Crystal & System & Method & Longest molybdenum-carbon bond length in the adsorbate [Å] & Adsorbate C–C bond length [Å] \\
\hline
Mo(C$_6$H$_6$)$_2$ adsorbed on Si-terminated tetragonal MoSi$_2$(112) precovered with 4.8 CH$_3$ per nm² & supercell area of 1.65 nm² & rev-vdW-DF2 & 2.29 & 1.42 \\